First-principles data

We ran LDA (VWN) on CuAu-ordered In0.5Ga0.5Sb (P-4m2) (remark: doubtful: it includes the strain energy of another functional's geometry) and found that its energy relative to the P3m1 phase is -6.81 meV per atom.
When Ti2Zr2HfN5 (I4/mmm) ((110) in-plane biaxial strain of -1.2%) is calculated with GGA-PBE, the lattice strain perpendicular to the (110) planes is 0.560 %.
When ReW2 (Fmmm) is calculated with GGA-PBEsol, the atomic volume is 15 Å³ per atom.
When ZrO2 (P42/nmc) (applied [001]–[100] shear of +3%) is calculated with rigid-ion Morse (force field) (remark: doubtful: this method may have relaxed the cell to another structure than the given one), the lowest Γ-point phonon frequency excluding acoustic modes (imaginary reported as negative) is 193.4 cm^-1.
We ran GGA-PBEsol on Cs2LiBiCl6 (Fm-3m) (at 4 GPa) and found that its atomic volume is 26 Å³ per atom.
We ran GGA-PBE on Fe2BiSbO6 (Cm) ((100) in-plane biaxial strain of +1%) and found that its net magnetization is 1.0 μ_B/atom.
When MgCd2 (Fd-3m) (on the lattice of MgZn2) is calculated with GGA-PBE, the B0 is 196 GPa.
We ran MACE-MPA-0 (machine-learned potential) on RbCs3ClI3 (R-3m) ((10-10) in-plane biaxial strain of -1%) and found that its atomic volume is 46 Å³ per atom.